First-principles data

When Sn₃SiO₈ (#10) is calculated with DFT (r2SCAN), the lattice constant a is 4.598 Å, the lattice constant b is 3.093 Å, the lattice constant c is 9.292 Å, the density is 6.438 g/cm³, the mean distance to the nearest neighbour is 1.939 Å and the β of the conventional cell is 91.13 °.

We ran GFN1-xTB (tight binding) on AlGa₂P₃ (#156) (uniaxial strain ε = -2.4% along [1-100]) and found that its volume is 22 Å³ per atom.

When MoWO5 (I4mm) is calculated with revTPSS, the density of states within about 0.2 eV of the Fermi level is 0.377 states/eV per atom.

We ran GFN1-xTB (tight binding) on Mo₄WS₁₀ (#8) (ε_biax = +1% in the (100) plane) and found that its volume is 18 Å³ per atom.

When SnGeSi10 (Cm) (-2% biaxial strain in the (100) plane) is calculated with AM05, the volume is 21 Å³ per atom.

We ran PBE+D3(BJ) on PtHfS₄ (#10) and found that its lattice constant a is 5.633 Å, its lattice constant b is 3.589 Å, its lattice constant c is 5.862 Å, its density is 7.035 g/cm³, its mean distance to the nearest neighbour is 2.441 Å and its β of the conventional cell is 92.28 °.

When Y2O2Te (I4/mmm) (-1% biaxial strain in the (001) plane) is calculated with DFT-PBEsol, the static dielectric constant is 21.

We ran DFT-PBEsol on La₂CaS₄ (#122) (ε_biax = -2% in the (001) plane) (remark: doubtful) and found that its hole mass (harmonic mean over directions) is 0.788 m_e.